Simulation summary

When adsorbed Mo(HBr)(NH) on β-phase Mo2N(001) with a mixed Mo–N termination is calculated with rev-vdW-DF2, the nearest-neighbour distance from adsorbate Mo to surface Mo is 2.43 Å, the shortest N–Mo bond length between adsorbate and surface is 2.16 Å, the intramolecular Mo–Br bond length of the adsorbed species is 2.59 Å, the intramolecular Br–H bond length of the adsorbed species is 1.50 Å, the intramolecular Mo–N bond length of the adsorbed species is 1.93 Å and the intramolecular N–H bond length of the adsorbed species is 1.02 Å.

When Mo(CCHCHCHCHCH)(CO)3 (with cyclic CCHCHCHCHCH) adsorbed on the Mo(110) slab is calculated with rev-vdW-DF2, the nearest-neighbour distance from adsorbate Mo to surface Mo is 2.60 Å, the shortest C–Mo bond length between adsorbate and surface is 2.15 Å, the shortest O–Mo bond length between adsorbate and surface is 2.14 Å, the max. Mo-C bond length (adsorbate) is 2.26 Å, the longest C-C bond length in the adsorbate is 1.46 Å and the max. C-O bond length (adsorbate) is 1.36 Å.